Calculated properties

Compound	Space group	Functional	Result
orthorhombic AlB4Mo	Immm, orthorhombic	DFT-r2SCAN	bulk modulus 254 GPa
monoclinic Na5NpO6	C2/m, monoclinic	DFT-HSE06	calculated least direct gap 3.26 eV